Simulation summary

Formula & System & Method & Bond length d_Cl–Ta to the substrate before the impulse [Å] & QTAIM charge of the kicked Cl atom prior to the kick [e] & Average net atomic charge (Bader) per Ta atom bonded to it before the recoil is applied [e] \\
\hline
initially bare cubic TaN(100), then modified (N replaced by 3 Cl: 1.3 per nm²) & recoil ejection of Cl from the surface, T = 0 K, cell area A = 0.77 nm², outward recoil ⊥ surface, outermost Cl bound to 1 surface Ta & r2SCAN & 2.37 & -0.62 & 2.17 \\